Calculated properties

Ca₃MgRh₈ (R3m, #160) by DFT-r2SCAN -> atomic volume 17.1 Å^3/atom
Y₂Te₂S (Ibam, #72) by r²SCAN+rVV10 -> atomic volume 29.2 Å^3/atom